Computed values

(101) surface of α-cristobalite SiO2 with 4.9 Q³ silanols/nm², loss peak (mostly the O-H stretch of weakly hydrogen-bonded OH bonded to Si; the 3rd highest in wavenumber of 3 such) in the infrared difference spectrum (after less before, reacting groups only, field normal to the surface, 20 cm-1 line width) of the step O-MoOCl3* + H2O → O-MoOCl2(OH)* + HCl (earlier: MoOCl4 binds at O-H and loses Cl as HCl), 1.6 nm² per periodic cell
functional: r2SCAN+rVV10
remark: not checked against measurements; the product may have lower forms
equivalent single-line IR intensity of the bleach (peak-height basis, per cell): 14 km/mol